Simulation summary

Formula & Symmetry & System & Method & Remark & Bulk elastic modulus [GPa] \\
\hline
Cu2Se & Cmcm & - & SevenNet-l3i5 (machine-learned potential) & - & 41 \\
CrFeAl & I4mm & - & SevenNet-l3i5 (machine-learned potential) & doubtful: it relaxed to a cell whose proportions differ from the given one's by over 8% & 175 \\
Ti4IrZn3 & Pmmm & - & DFT (PBEsol) & - & 145 \\
CoPd3Sn4 & P-3m1 & lattice fixed to that of CoCu3Sn4 & DFT (PBEsol) & - & 175 \\
CuCd2ScTe4 & I-42m & lattice fixed to that of CuCd2GaTe4 & DFT (PBEsol) & - & 57 \\
ordered InTe0.5Se0.5 & P3m1 & - & r²SCAN+D3(BJ) & - & 25 \\
Zr3MoCN3 & P4/mmm & - & hybrid DFT (HSE06) & - & 283 \\
TiTa2CoAl8 & Pmm2 & - & PET-OMat-S (machine-learned potential) & - & 122 \\
ScYSe3 & P21/m & - & hybrid DFT (HSE06) & - & 36 \\
ordered Cs0.25Rb0.75GdO2 & R-3m & - & DFT (r2SCAN) & - & 83 \\
V6O & P-31m & - & PET-OMat-S (machine-learned potential) & - & 82 \\
Y4InS3 & I4/mmm & - & DFT (r2SCAN) & - & 79 \\
CaPdAu & Imma & - & DFT (PBEsol) & - & 106 \\
Sc3InGa2Al4As10 & C2 & - & PET-MAD-S 1.6 (machine-learned potential) & - & 63 \\
CeIrCoSi2 & C2 & - & MACE-MPA-0 (machine-learned potential) & - & 143 \\
Ba4Mg3Al & P4/mmm & - & DFT (PBEsol) & - & 20 \\
HfTaSe3Te & P3m1 & - & r²SCAN+rVV10 & - & 36 \\
Ti2Co3Zn & R-3m & - & DFT (PBEsol) & - & 200 \\
Hf4Mo3 & C2/m & - & PET-OMat-S (machine-learned potential) & - & 139 \\
Mo4CrW5Co2 & C2/m & - & DFT (PBEsol) & - & 279 \\
Ga3B4N6As & R3m & - & PET-MAD-S 1.6 (machine-learned potential) & - & 221 \\
ordered In0.2Al0.8Sb0.4As0.6 & I-4m2 & - & DFT (PBEsol) & - & 60 \\
VAg6In & P4/mmm & - & DFT (r2SCAN) & not the ground state & 97 \\
CoPtGeSi3 & R3m & - & DFT (r2SCAN) & - & 162 \\